Computed values

## ZnLiNaTe2 (space group P3m1), +1.5% biaxial strain in the (0001) plane
HSE results
calculated lowest direct band-gap energy E_dir: 1.668 eV
harmonic mean of the directional hole effective masses: 0.444 m_e
strain energy Es: 2.459 meV atom⁻¹
⟨σ∥⟩ (tension positive): 0.996 GPa

## InFeY (space group C2/m)
r²SCAN results
bulk elastic modulus: 68 GPa

## full-Heusler TiFe2Ge (space group Fm-3m)
HSEsol results
calculated energy gap: 1.7 eV

## SnTiTeS3, nanosheet
DFT-LDA results
DOS within ~0.2 eV of EF: 0.218 states/eV per atom

## VCrRbCl6 (space group P-31c), +1.5% biaxial strain in the (0001) plane, other dimensions held
WC results
magnetic moment per atom: 0.7 μB per atom

## aluminum vanadate (space group Cmcm)
DFT-LDA results
calculated energy gap: 3.2 eV

## TiZrSe4 (space group P2/m), -2% uniaxial strain along [010]
DFT-LDA results
DOS within ~0.2 eV of EF: 0.258 states/eV per atom
strain energy Es: 2.948 meV atom⁻¹
stress along the uniaxial loading direction (positive for tension): -2.186 GPa

## In5Co4Fe (space group P4/mmm)
GGA-PBEsol results
ΔHf: 0.1 eV atom⁻¹

## Al5BP6 (space group C2/m)
GGA-PBEsol results
DOS within ~0.4 eV of EF: 0.213 states/eV per atom

## Mn2GeCl6 (space group C2/m), spins parallel
rVV10 results
atomic volume: 24 Å³/atom

## InGaZnO4 (space group R3m), +1.5% biaxial strain in the (11-20) plane
r2SCAN+D4 results
average electron effective mass: 0.22 m_e
lab value: unstrained InGaZnO4 (amorphous): electron mass 0.34 m_e

## InAuNi (space group Imma)
GGA-PBEsol results
DOS within ~0.2 eV of EF: 0.474 states/eV per atom

## γ''-Ni3Nb
WC results
DOS within ~0.2 eV of EF: 0.414 states/eV per atom
average Fermi velocity: 4.055 10⁵ m/s

## Sn3O4 (space group Pbam)
r2SCAN+rVV10 results
calculated lowest direct band-gap energy E_dir: 1.256 eV

## americium oxybromide, nanosheet
PBEsol+U results
magnetic moment per atom: 2.0 μB per atom

## Cu2Pt5Zr (space group I4/mmm)
SevenNet-l3i5 (machine-learned potential) results
G_VRH: 69.52 GPa
E_Hill: 186.8 GPa
elastic modulus C11: 288.2 GPa
elastic modulus C12: 175.5 GPa
elastic modulus C13: 163.3 GPa
elastic modulus C33: 226.0 GPa

## TlMoOF2 (space group P4/mmm), Pmmm order
PBEsol+DMFT results
largest paramagnetic-state d-shell local moment at long times: 1.612 μ_B
instantaneous d-shell moment (maximum over sites): 2.109 μ_B
effective mass enhancement: 3.522

## PtCoMnMg (space group P-42m)
PBEsol+DMFT results
largest paramagnetic-state d-shell local moment at long times: 3.700 μ_B
instantaneous d-shell moment (maximum over sites): 3.825 μ_B

## Ba5V5O14 (space group P-3m1)
PET-OMat-S (machine-learned potential) results
atomic volume: 15 Å³/atom

## YSc2S3 (space group P-3m1)
HSE results
DOS within ~0.2 eV of EF: 0.419 states/eV per atom

## MnScC2 (space group P4/nmm)
mBEEF results
remark: doubtful
atomic volume: 11 Å³/atom

## V5NbC2As2 (space group Amm2)
GGA-PBEsol results
ΔHf: -0.6 eV atom⁻¹

## Al6Cu3Pt (space group P3m1)
SCAN results
remark: doubtful: it includes the strain energy of another functional's geometry
ΔHf: -0.5 eV atom⁻¹

## Mg2Pb2SeTe3 (space group P-4m2)
LAK results
harmonic mean of the directional hole effective masses: 0.691 m_e